Computed values

In2AlGaSb4 in I-42m / PBEsol / mass density: 5.334 g/cc / average nearest-neighbor distance ⟨dNN⟩: 2.706 Å / a: 6.321 Å / unit-cell edge length c: 12.68 Å / mean interatomic distance between aluminum and its 4 nearest neighbouring atoms: 2.690 Å / mean interatomic distance between gallium and its 4 nearest neighbouring atoms: 2.671 Å
hexagonal Mn1 Ni1 Te4 Zr12 in P6̄2m / PBE / mass density: 7.434 g/cc / average nearest-neighbor distance ⟨dNN⟩: 2.812 Å / a: 7.811 Å / unit-cell edge length c: 7.265 Å / mean interatomic distance between manganese and its 6 nearest neighbouring atoms: 2.583 Å / mean interatomic distance between nickel and its 6 nearest neighbouring atoms: 2.640 Å
orthorhombic Au2 Cs3 Cu1 N6 Zr3 in C222 / PBEsol / mass density: 6.524 g/cc / average nearest-neighbor distance ⟨dNN⟩: 2.320 Å / a: 5.496 Å / unit-cell parameter b: 16.46 Å / unit-cell edge length c: 6.830 Å / mean interatomic distance between copper and its 4 nearest neighbouring atoms: 2.058 Å
Cs2Y2Hg2Se5S in Amm2 / r²SCAN / mass density: 5.616 g/cc / average nearest-neighbor distance ⟨dNN⟩: 2.823 Å / a: 11.01 Å / unit-cell parameter b: 4.261 Å / unit-cell edge length c: 16.04 Å / mean interatomic distance between selenium and its 3 nearest neighbouring atoms: 2.805 Å
orthorhombic Ba1 N4 Si2 Sr1 in Cmc2₁ / PBEsol / mass density: 4.849 g/cc / average nearest-neighbor distance ⟨dNN⟩: 1.973 Å / a: 5.562 Å / unit-cell parameter b: 11.20 Å / unit-cell edge length c: 7.414 Å / mean interatomic distance between barium and its 6 nearest neighbouring atoms: 2.831 Å
tetragonal Ge1 Hf1 O8 Si1 Zr1 in I4̄ / PBEsol / mass density: 6.896 g/cc / average nearest-neighbor distance ⟨dNN⟩: 1.788 Å / a: 4.792 Å / unit-cell edge length c: 10.46 Å / mean interatomic distance between zirconium and its 8 nearest neighbouring atoms: 2.201 Å / mean interatomic distance between hafnium and its 8 nearest neighbouring atoms: 2.176 Å
trigonal Cd1 Mg3 Se6 Zn2 in P3m1 / LDA / mass density: 4.492 g/cc / average nearest-neighbor distance ⟨dNN⟩: 2.482 Å / a: 4.090 Å / unit-cell edge length c: 20.16 Å / mean interatomic distance between zinc and its 4 nearest neighbouring atoms: 2.459 Å / mean interatomic distance between magnesium and its 4 nearest neighbouring atoms: 2.524 Å
AsP in R3m / PBE+D3(BJ) / mass density: 4.815 g/cc / average nearest-neighbor distance ⟨dNN⟩: 2.426 Å / mean interatomic distance between arsenic and its 3 nearest neighbouring atoms: 2.426 Å / mean interatomic distance between phosphorus and its 3 nearest neighbouring atoms: 2.426 Å